* InScAl2O6 in P21/c: DFT (PBEsol) directionally averaged hole effective mass (harmonic mean) 1.463 m₀
* zinc-blende CdTe in F-43m: GW (G0W0 from PBE) calculated band gap Eg 1.27 eV [lab value: band gap 1.45 eV (cubic)]
* zinc-blende gallium nitride, P = 3 GPa: DFT (LDA) calculated band gap Eg 1.66 eV [lab value: GaN (β, F-43m) at ambient pressure: band gap 3.23 eV (300 K, direct)]
* luzonite-type In3GaAs4 in P-43m, (001) biaxial strain, ε = +1.5%: DFT (PBEsol) strain energy Es 2.482 meV per atom, ⟨σ∥⟩ (tension positive) 1.116 GPa
* bismuth antimonate in Cmmm: DFT (LDA) CBM effective mass 0.37 m₀
* RuFe2Pt in P4/mmm, biaxially strained by +1% in the (001) plane, cell otherwise fixed: DFT (PBEsol) N(E) within ~0.4 eV of EF 1.006 states/eV per atom, maximum site-projected spin moment 2.582 μB, strain energy Es 3.080 meV per atom, ⟨σ∥⟩ (tension positive) 4.332 GPa
* NbTaO4 in Pmn21: PET-MAD-S 1.6 (machine-learned potential) GH 85.23 GPa, Hill-averaged Young's modulus 226.9 GPa, νH 0.331, speed of sound (longitudinal, polycrystalline) 6.524 km/s, transverse sound velocity vt of the polycrystalline aggregate 3.276 km/s, elastic-constant Debye temperature TD 480.8 K
* YBiTeSe in R3m: DFT (PBE) volume 31.2 Å³/atom
* ScBi2FeO6 in R3, -1.2% biaxial strain in the (0001) plane: DFT (PBEsol) magnetic moment 0.50 μB per atom
* WSSe, sheet: RPBE formation energy from the elements -0.34 eV per atom
* TiMoN2 in P-6m2: DFT (LDA) N(E) within ~0.2 eV of EF 0.572 states/eV per atom, ⟨vF⟩ 2.772 10⁵ m/s
* defect chalcopyrite CdAl2Te4 in I-4: DFT (LDA) volume 30.5 Å³/atom
* GeSiO4 in C2, (001) biaxial strain, ε = +1.5%: DFT (PBE) unit-cell parameter a 5.120 Å, lattice constant b 9.130 Å, length of lattice vector c 8.511 Å, density 2.751 g/cc, average nearest-neighbor distance ⟨dNN⟩ 1.658 Å, shortest O–X distance (X in the first shell) 1.618 Å
* SnGeSe4 in P2/m, (100) biaxial strain, ε = +1.5%: PBE+D3(BJ) volume 23.8 Å³/atom
* Si3C in R3m, P = 20 GPa: DFT (PBEsol) N(E) within ~0.2 eV of EF 0.336 states/eV per atom, ⟨vF⟩ 9.286 10⁵ m/s
* ZnSnO2 in P4mm, P = 2 GPa: r²SCAN+rVV10 calculated band gap Eg 1.27 eV